| Compound | Space group | System | Method | Remark | Result |
|---|---|---|---|---|---|
| rhodium(III) bromide | - | sulfur-on-bromine substitution (S_{Br}) in a sheet, substituted fraction x = 1/24 | HSE06 hybrid DFT | doubtful | electron affinity 5.2 eV |
| SrCuGe | P-6m2 | (11-20) surface, 10.4 Å film | PET-MAD-S 1.6 (machine-learned potential) | - | surface energy 1.0 J/m² |